DFT results

Within PBE0-D3(BJ) on r²SCAN+rVV10 geometries, one He atom in a-SiO2 (1 OH per 6 Si, Si36O75H6 supercell) (at the bottleneck of one simulation cell, within a ring of 7 Si and 7 O, centered 2.19 Å from the nearest atom of the unperturbed glass, shortest contact He···O 2.42 Å) (remark: not checked against measurements; the glass is a bond-switching model) is found to have a permeation barrier (highest point on the lowest-barrier path through the glass, relative to the free gas) of 0.16 eV and a diffusion activation energy E_D (maximum along the most favourable pathway through the glass, measured from the most stable site) of 0.22 eV.

Within DD-r²SCAN, Mn on Ga's site in wurtzite GaN (P63mc) (in its lowest form at each charge) (remark: not checked against measurements) is found to have a defect relaxation volume for q = 0 of 1.6 Å³, a slope of the defect formation energy versus biaxial strain in the (001) plane (tensile positive) for charge state 0 of -94 meV/%, a dE_f/dε for uniaxial stress ∥ [100] (ε > 0 in tension, q = 0, min. over orientations) of -32 meV/% and a highest slope of formation energy vs. tensile strain among defect orientations, uniaxial stress along [100], charge 0 of -32 meV/%.